Simulation summary

Cu2BiInSe4 (I-42m, #121) / MS2 / volume: 25.9 Å³ per atom